Simulation summary

At the DFT (PBEsol) level, Te on the Br site in LiH2OBr (No. 63) (Te doping level: 25%) (remark: doubtful) shows a total spin magnetic moment of the cell of 0.168 Bohr magnetons and a highest spin magnetic moment among all atomic sites of 0.067 Bohr magnetons.
At the PBE+D3 level, N on the O site (site 5 of 6) in Zn3Ga2O6 (No. 160) (N doping level: 16.7%) shows a total spin magnetic moment of the cell of 0.967 Bohr magnetons and a highest spin magnetic moment among all atomic sites of 0.777 Bohr magnetons.
According to DFT (PBEsol), a neutral Mg vacancy in MgCdSe2 (I-42d) (32-atom cell) (remark: doubtful: the moment doesn't fit the electron count, so bands are partly filled on this k-mesh) has a total spin magnetic moment of the cell of 0.590 Bohr magnetons and a highest spin magnetic moment among all atomic sites of 0.060 Bohr magnetons.
At the DFT (PBE) level, Hg on the Na site (site 1 of 2) in Na4LiF5 (No. 166) (substitution level 1/12) (remark: doubtful: the moment doesn't fit the electron count, so bands are partly filled on this k-mesh) shows a total spin magnetic moment of the cell of 0.875 Bohr magnetons and a highest spin magnetic moment among all atomic sites of 0.357 Bohr magnetons.